DFT results

[PBEsol] NiAs-type AlP in P6_3/mmc: average volume per atom = 16 Å³ per atom
[PBE] ordered Ga0.5Al0.5N in Cm, -2% equibiaxial strain in (001): average volume per atom = 11 Å³ per atom
[r2SCAN+D3(BJ)] ordered Ga0.75Al0.25P in P-4m2: average volume per atom = 20 Å³ per atom
[PBE] Hg5Sn in R32, +1.5% [0001] uniaxial strain: average volume per atom = 27 Å³ per atom